First-principles data

| formula | space group | theory | formation energy from the elements [eV per atom] |
|---|---|---|---|
| LiBe2SiGe | #129 | PET-OMAD-S (machine-learned potential) | 0.0 |